Task: estimate the r2SCAN+rVV10 result for Ni2Hf3Si4 [C2/m, No. 12].
Answer: mean atomic volume 14.8 A^3/atom

Q: What does DFT (r2SCAN) give for CsAuC2 [C2/m]?
A: The mean atomic volume is 29.8 A^3/atom.

Q: What does r2SCAN+D3(BJ) give for CaYIr2Ga [Imm2]?
A: The mean atomic volume is 19.8 A^3/atom.

Q: What does vdW-DF3-opt1 give for SnSO [P2_13, No. 198]?
A: The mean atomic volume is 15.8 A^3/atom.

Q: What does DFT (PBEsol) give for Al6IrCa [P4/mmm, No. 123]?
A: The mean atomic volume is 19.1 A^3/atom.

Q: What does hybrid DFT (HSE06) give for CdSbO3 [R3, No. 146]?
A: The mean atomic volume is 13.6 A^3/atom.

Q: What does PET-OMat-S (machine-learned potential) give for Mg2YPd4Al [R-3m]?
A: The mean atomic volume is 17.3 A^3/atom.

Q: What does rev-vdW-DF2 give for Zr2TeSe3 [Pmn21]?
A: The mean atomic volume is 27.3 A^3/atom.

Task: estimate the hybrid DFT (HSE06) result for PbPdF6 [R-3m, No. 166].
Answer: mean atomic volume 13.7 A^3/atom

Q: What does DFT (PBEsol) give for TiRh2Al3 [P4/mmm]?
A: The mean atomic volume is 14.1 A^3/atom.

Task: estimate the PET-MAD-S 1.6 (machine-learned potential) result for In6Cu7 [R-3m, No. 166].
Answer: mean atomic volume 16.4 A^3/atom

Task: estimate the Stillinger-Weber (force field) result for Zn7S3Se4 [Imm2, No. 44].
Answer: mean atomic volume 21.5 A^3/atom

Q: What does DFT (r2SCAN) give for GaZn3Y3La [R3m, No. 160]?
A: The mean atomic volume is 23.7 A^3/atom.

Task: estimate the hybrid DFT (HSE06) result for ZnCu2GeS2TeSe [P1, No. 1].
Answer: mean atomic volume 21.6 A^3/atom

Task: estimate the PET-OMat-S (machine-learned potential) result for V2ZrCrN4 [Pmmm].
Answer: mean atomic volume 9.8 A^3/atom

Task: estimate the optB88-vdW result for HfZrIrW3 [R3m].
Answer: mean atomic volume 18.0 A^3/atom